Simulation summary

scandium copper telluride (ScCuTe$_2$) (R$\bar{3}$m, no. 166) by HISS (remark: without LO-TO splitting) → top zone-centre optical mode 246 cm-1
magnesium cobalt fluoride (MgCo$_2$F$_6$) (P$\bar{3}$1m, no. 162) by CHGNet 0.3.0 (machine-learned potential) (remark: doubtful: it relaxed to a cell whose proportions differ from the given one's by over 8%; without LO-TO splitting) → top zone-centre optical mode 363 cm-1
GaAl$_5$P$_5$N (P3m1, no. 156) by PET-OMat-S (machine-learned potential) (remark: without LO-TO splitting) → top zone-centre optical mode 580 cm-1
In$_5$Br$_4$I (C2/m, no. 12) by PET-MAD-S 1.6 (machine-learned potential) (remark: without LO-TO splitting) → top zone-centre optical mode 96 cm-1
rorisite (CaFCl), +2.4% equibiaxial strain in (001), other strain components zero by HSE (remark: without LO-TO splitting) → top zone-centre optical mode 324 cm-1
TiRuRhAl (F-43m) by GGA-PBEsol (remark: without LO-TO splitting) → top zone-centre optical mode 325 cm-1
MnCo5Zn6 (Cmmm) by PET-OMat-S (machine-learned potential) (remark: without LO-TO splitting) → top zone-centre optical mode 282 cm-1
K2BaPtO4 (I-4m2) by SevenNet-0 (machine-learned potential) (remark: without LO-TO splitting) → top zone-centre optical mode 616 cm-1
calcium titanium chloride (CaTiCl$_6$) (R$\bar{3}$m, no. 166) by GGA-PBEsol (remark: without LO-TO splitting) → top zone-centre optical mode 369 cm-1
Pd-Ni-Sn compound Pd$_2$NiSn (P4/mmm, no. 123) by GGA-PBEsol (remark: without LO-TO splitting) → top zone-centre optical mode 224 cm-1
magnesium tantalum oxide (MgTa$_5$O$_{12}$) (C2, no. 5) by MACE-MPA-0 (machine-learned potential) (remark: doubtful: it relaxed to a cell whose proportions differ from the given one's by over 8%; without LO-TO splitting) → top zone-centre optical mode 774 cm-1
hafnium zirconium platinum germanide (HfZr$_2$Pt$_4$Ge$_4$) (Immm, no. 71) by GGA-PBEsol (remark: without LO-TO splitting) → top zone-centre optical mode 293 cm-1